First-principles data

PBEsol run on Ca4S3Se (P4/mmm) finished: lowest optical-branch frequency at the BZ center (negative for an imaginary mode) = 73.32 cm⁻¹, mean clamped-ion dielectric constant = 5.369, mean long-wavelength refractive index = 2.317, optical birefringence (extraordinary minus ordinary) = -0.004